DFT results

an InAg3Mg2(11-20) slab (space group P-3m1) (thickness t = 4.7 Å) was studied in DFT-PBEsol, where its work function Φ equals 4.01 eV.